Simulation summary

α-cristobalite SiO₂(101) with a single-silanol density of 4.9 nm⁻², reaction O-SnMe3* + H2O → O-SnMe2(OH)* + CH4 (co-reactant's ligand exchange; following O-H* + SnMe4 → O-SnMe3* + CH4; the grafted Sn is bonded to one O of the surface), 1.63 nm² surface cell
functional: transition-state theory on HSE06-D3(BJ)//r²SCAN+rVV10
remark: r2SCAN+rVV10 missed its lab check on barriers
log10 of the rate of crossing the barrier in s⁻¹ (from the gas at 1 Torr, per free site, 100 °C): -10.2
log10 of the rate of crossing the barrier in s⁻¹ (from the gas at 1 Torr, per free site, 200 °C): -7.6
log10 of the rate of crossing the barrier in s⁻¹ (from the gas at 1 Torr, per free site, 300 °C): -5.9
log10 of the rate of crossing the barrier in s⁻¹ (from the gas at 1 Torr, per free site, 400 °C): -4.7
log10 of the rate constant of crossing the barrier in s⁻¹ (from the adsorbed state, 100 °C): -7.7
log10 of the rate constant of crossing the barrier in s⁻¹ (from the adsorbed state, 200 °C): -3.3

4H-SiC(0001), with one H on each top Si atom, etch step (*C)3Si• + HCl(g) → (*C)3SiCl + H(g) (the dangling bond taking Cl from HCl), 0.98 nm² cell
functional: transition-state theory on HSE06-D3(BJ)//r²SCAN+rVV10
remark: this method missed its lab check on barriers; on the hexagonally stacked one of this polytype's two terraces; semilocal DFT tends to lower or remove radicals' barriers
log10 of the rate of crossing the barrier in s⁻¹ (from the gas at 1 Torr, per free site, 25 °C): 0.8
log10 of the rate of crossing the barrier in s⁻¹ (from the gas at 1 Torr, per free site, 250 °C): 1.9
log10 of the rate of crossing the barrier in s⁻¹ (from the gas at 1 Torr, per free site, 600 °C): 2.6
log10 of the rate constant of crossing the barrier in s⁻¹ (from the adsorbed state, 25 °C): 6.9
log10 of the rate constant of crossing the barrier in s⁻¹ (from the adsorbed state, 250 °C): 8.8

hydroxylated rutile SnO2(110), with 4.7 terminal OH and 4.7 bridging OH per nm², reaction O-H* + Si2Cl6 → O-Si(SiCl3)Cl2* + HCl (first ligand exchange; SiCl3 = trichlorosilyl), 1.29 nm² cell
functional: transition-state theory on HSE06-D3(BJ)//r²SCAN+rVV10
remark: r2SCAN+rVV10 missed its lab check on barriers; a barrierless path may exist; sensitive to the slab's thickness
log10 of the rate of crossing the barrier in s⁻¹ (from the gas at 1 Torr, per free site, 100 °C): 2.6
log10 of the rate of crossing the barrier in s⁻¹ (from the gas at 1 Torr, per free site, 200 °C): 1.9
log10 of the rate of crossing the barrier in s⁻¹ (from the gas at 1 Torr, per free site, 300 °C): 1.5
log10 of the rate of crossing the barrier in s⁻¹ (from the gas at 1 Torr, per free site, 400 °C): 1.2
log10 of the rate constant of crossing the barrier in s⁻¹ (from the adsorbed state, 100 °C): 7.2
log10 of the rate constant of crossing the barrier in s⁻¹ (from the adsorbed state, 200 °C): 8.2

MgO (100) surface, no adsorbates, ligand transfer O* + POCl3 → O-POCl2* + Cl*, which hands Cl to a top Mg atom (originally bonded to 5 O), surface unit cell of 1.41 nm²
functional: transition-state theory on r²SCAN+rVV10
remark: not checked against measurements; a lower path may exist
log10 of the rate of crossing the barrier in s⁻¹ (from the gas at 1 Torr, per free site, 350 °C): 3.4
log10 of the rate constant of crossing the barrier in s⁻¹ (from the start of the path, 150 °C): 8.4
log10 of the rate constant of crossing the barrier in s⁻¹ (from the start of the path, 250 °C): 9.1
log10 of the rate constant of crossing the barrier in s⁻¹ (from the start of the path, 350 °C): 9.6

Si₀.₅Ge₀.₅(100) 2×1 with a single H bonded to each dimer atom, etch step H2O2(g) → H2O (near the surface, with no covalent bond to it) + O (on its neighbour Si and a further Si), with the surface's Si-Si parted (the first reaction of H2O2 near the Ge-Si back bond of (*Si)2(*SiH)GeH), near the site: one Si atom starts bonded to Si at 2.35, Ge at 2.38, Ge at 2.40, Ge at 2.41 Å, 1.22 nm² cell
functional: transition-state theory on r²SCAN+rVV10
remark: this method missed its lab check on barriers; another bond may react more easily; one random arrangement of the alloy
log10 of the rate of crossing the barrier in s⁻¹ (from the gas at 1 Torr, per free site, 25 °C): -2.6
log10 of the rate of crossing the barrier in s⁻¹ (from the gas at 1 Torr, per free site, 250 °C): -0.5
log10 of the rate of crossing the barrier in s⁻¹ (from the gas at 1 Torr, per free site, 600 °C): 0.9
log10 of the rate constant of crossing the barrier in s⁻¹ (from the adsorbed state, 25 °C): 2.6
log10 of the rate constant of crossing the barrier in s⁻¹ (from the adsorbed state, 250 °C): 6.6
log10 of the rate constant of crossing the barrier in s⁻¹ (from the adsorbed state, 600 °C): 8.7

bare surface of noncrystalline Al₂O₃, etch step PF3(g) → F (on 1 Al) + PF2 (on 1 O) (PF3 breaking its P-F bond), 1.11 nm² supercell
functional: transition-state theory on rev-vdW-DF2//r²SCAN+rVV10
remark: not checked against measurements; one patch of a glass that a learned potential made
log10 of the rate of crossing the barrier in s⁻¹ (from the gas at 1 Torr, per free site, 600 °C): 4.6
log10 of the rate constant of crossing the barrier in s⁻¹ (from the adsorbed state, 25 °C): 11.5
log10 of the rate constant of crossing the barrier in s⁻¹ (from the adsorbed state, 250 °C): 12.0
log10 of the rate constant of crossing the barrier in s⁻¹ (from the adsorbed state, 600 °C): 12.2

fluorinated (1̄11) surface of monoclinic ZrO₂ with 18.0 F atoms per nm², ligand transfer F* + SiCl4 → Cl* + SiFCl3, which hands Cl to a top Zr atom (originally bonded to 5 F and 3 O; already with 1 Cl in place of as many F), surface unit cell of 1.33 nm²
functional: transition-state theory on rev-vdW-DF2//r²SCAN+rVV10
remark: r2SCAN+rVV10 missed its lab check on barriers; a higher saddle may lie on the way; the products lie above the transition state; the starting surface has a lower form; the surface is metastable, as it has a lower form
log10 of the rate of crossing the barrier in s⁻¹ (from the gas at 1 Torr, per free site, 150 °C): -11.4
log10 of the rate of crossing the barrier in s⁻¹ (from the gas at 1 Torr, per free site, 250 °C): -9.1
log10 of the rate of crossing the barrier in s⁻¹ (from the gas at 1 Torr, per free site, 350 °C): -7.6
log10 of the rate constant of crossing the barrier in s⁻¹ (from the adsorbed state, 150 °C): -4.1
log10 of the rate constant of crossing the barrier in s⁻¹ (from the adsorbed state, 250 °C): -1.2
log10 of the rate constant of crossing the barrier in s⁻¹ (from the adsorbed state, 350 °C): 0.7

glassy AlOF, ligand transfer F* + NbCl5 → Cl* + NbFCl4, which hands Cl to a top Al atom (originally bonded to 4 F and 2 O), surface unit cell of 1.39 nm²
functional: transition-state theory on RPBE//r²SCAN+rVV10
remark: r2SCAN+rVV10 missed its lab check on barriers; a higher saddle may lie on the way; a lower path may exist; one site of one small amorphous model; the barrier may be largely the molecule's release from another site; the products lie above the transition state; the starting site has a lower form
log10 of the rate of crossing the barrier in s⁻¹ (from the gas at 1 Torr, per free site, 250 °C): -12.0
log10 of the rate of crossing the barrier in s⁻¹ (from the gas at 1 Torr, per free site, 350 °C): -10.1
log10 of the rate constant of crossing the barrier in s⁻¹ (from the adsorbed state, 150 °C): -5.2
log10 of the rate constant of crossing the barrier in s⁻¹ (from the adsorbed state, 250 °C): -1.8
log10 of the rate constant of crossing the barrier in s⁻¹ (from the adsorbed state, 350 °C): 0.4

H-Si(100) surface (2×1, 1 H on each dimer atom), etch step Br2(g) → Br (on a further Si) + Br (on a further Si), with the surface's Si-Si parted, and Si-H formed (the first reaction of Br2 near the Si-Si back bond of (*Si)SiBr3; once the site has reacted with 2 HBr), 1.18 nm² supercell
functional: transition-state theory on HSE06-D3(BJ)//r²SCAN+rVV10
remark: r2SCAN+rVV10 missed its lab check on barriers; another bond may react more easily; its electronic state is in doubt
log10 of the rate of crossing the barrier in s⁻¹ (from the gas at 1 Torr, per free site, 25 °C): -12.6
log10 of the rate of crossing the barrier in s⁻¹ (from the gas at 1 Torr, per free site, 250 °C): -6.6
log10 of the rate of crossing the barrier in s⁻¹ (from the gas at 1 Torr, per free site, 600 °C): -3.3
log10 of the rate constant of crossing the barrier in s⁻¹ (from the adsorbed state, 25 °C): -9.2
log10 of the rate constant of crossing the barrier in s⁻¹ (from the adsorbed state, 250 °C): -0.3
log10 of the rate constant of crossing the barrier in s⁻¹ (from the adsorbed state, 600 °C): 4.4

H-covered GaN(0001), reaction N2H4(g) + H* → N2H3* + H2(g) (exchange with a surface group; the molecule's H atom bonds to the surface group's H atom, and the rest of the molecule stays on the surface) at a surface Ga atom, H on three top atoms in four, 1.05 nm² cell
functional: transition-state theory on r²SCAN+rVV10
remark: not checked against measurements
log10 of the rate of crossing the barrier in s⁻¹ (from the gas at 1 Torr, per free site, 700 °C): 4.3
log10 of the rate of crossing the barrier in s⁻¹ (from the gas at 1 Torr, per free site, 900 °C): 3.8
log10 of the rate of crossing the barrier in s⁻¹ (from the gas at 1 Torr, per free site, 1100 °C): 3.6
log10 of the rate constant of crossing the barrier in s⁻¹ (from an intermediate, 700 °C): 4.9
log10 of the rate constant of crossing the barrier in s⁻¹ (from an intermediate, 900 °C): 6.4
log10 of the rate constant of crossing the barrier in s⁻¹ (from an intermediate, 1100 °C): 7.5

Ge(110), with one H on each top Ge atom, etch step (*Ge)(*GeH)GeF2 + HCl(g) → (*GeH)GeClF2 + *GeH (HCl breaking the Ge-Ge back bond; once the site has reacted with 1 HF), 1.36 nm² cell
functional: transition-state theory on HSE06-D3(BJ)//r²SCAN+rVV10
remark: r2SCAN+rVV10 missed its lab check on barriers
log10 of the rate of crossing the barrier in s⁻¹ (from the gas at 1 Torr, per free site, 25 °C): -22.9
log10 of the rate of crossing the barrier in s⁻¹ (from the gas at 1 Torr, per free site, 250 °C): -11.8
log10 of the rate of crossing the barrier in s⁻¹ (from the gas at 1 Torr, per free site, 600 °C): -5.8
log10 of the rate constant of crossing the barrier in s⁻¹ (from the adsorbed state, 25 °C): -18.0
log10 of the rate constant of crossing the barrier in s⁻¹ (from the adsorbed state, 250 °C): -5.0
log10 of the rate constant of crossing the barrier in s⁻¹ (from the adsorbed state, 600 °C): 1.9

amorphous Si3N4 with 4.3 F and 4.3 NH per nm², etch step (*N)2(*NH)SiF + H2O(g) → (*N)(*NH)SiF(OH) + *NH (H2O breaking the Si-N back bond (to *N)), at the Si that starts bonded to F at 1.59, N at 1.69, N at 1.80 and N at 1.84 Å, whose 1.84 Å bond breaks, 1.16 nm² cell
functional: transition-state theory on r²SCAN+rVV10
remark: this method missed its lab check on barriers; its edge-sharing tetrahedra may be unusually reactive; one patch of a glass that a learned potential made; one site of one small amorphous model; the surface is metastable, as it has a lower form
log10 of the rate of crossing the barrier in s⁻¹ (from the gas at 1 Torr, per free site, 25 °C): -10.8
log10 of the rate of crossing the barrier in s⁻¹ (from the gas at 1 Torr, per free site, 250 °C): -5.5
log10 of the rate of crossing the barrier in s⁻¹ (from the gas at 1 Torr, per free site, 600 °C): -2.5
log10 of the rate constant of crossing the barrier in s⁻¹ (from the adsorbed state, 25 °C): -10.0
log10 of the rate constant of crossing the barrier in s⁻¹ (from the adsorbed state, 250 °C): -0.6
log10 of the rate constant of crossing the barrier in s⁻¹ (from the adsorbed state, 600 °C): 4.4

hydroxylated bixbyite In2O3(111), with 3.4 bridging OH per nm², reaction O-GaEt2* + H2O → O-GaEt(OH)* + C2H6 (co-reactant's ligand exchange; following O-H* + GaEt3 → O-GaEt2* + C2H6; the grafted Ga is bonded to one O and one OH of the surface), 1.78 nm² cell
functional: transition-state theory on rev-vdW-DF2//r²SCAN+rVV10
remark: r2SCAN+rVV10 missed its lab check on barriers; a higher saddle may lie on the way; the barrier may be largely the molecule's release from another site
log10 of the rate of crossing the barrier in s⁻¹ (from the gas at 1 Torr, per free site, 200 °C): -0.6
log10 of the rate of crossing the barrier in s⁻¹ (from the gas at 1 Torr, per free site, 300 °C): -0.2
log10 of the rate of crossing the barrier in s⁻¹ (from the gas at 1 Torr, per free site, 400 °C): 0.1
log10 of the rate constant of crossing the barrier in s⁻¹ (from the adsorbed state, 100 °C): -1.9
log10 of the rate constant of crossing the barrier in s⁻¹ (from the adsorbed state, 200 °C): 1.3
log10 of the rate constant of crossing the barrier in s⁻¹ (from the adsorbed state, 300 °C): 3.3

amorphous Si2N2O with 1.7 NH2, 3.4 OH and 3.4 NH per nm², etch step (*NH)2(*O)Si(OH) + H2O(g) → (*NH)2Si(OH)2 + *OH (H2O breaking the Si-O back bond), at the Si that starts bonded to O at 1.62, O at 1.66, N at 1.70 and N at 1.73 Å, whose 1.66 Å bond breaks, 1.18 nm² cell
functional: transition-state theory on r²SCAN+rVV10
remark: this method missed its lab check on barriers; a lower path may exist; its edge-sharing tetrahedra may be unusually reactive; one patch of a glass that a learned potential made; one site of one small amorphous model; the surface is metastable, as it has a lower form
log10 of the rate of crossing the barrier in s⁻¹ (from the gas at 1 Torr, per free site, 250 °C): -11.8
log10 of the rate of crossing the barrier in s⁻¹ (from the gas at 1 Torr, per free site, 600 °C): -6.0
log10 of the rate constant of crossing the barrier in s⁻¹ (from the adsorbed state, 25 °C): -23.1
log10 of the rate constant of crossing the barrier in s⁻¹ (from the adsorbed state, 250 °C): -7.7
log10 of the rate constant of crossing the barrier in s⁻¹ (from the adsorbed state, 600 °C): 0.4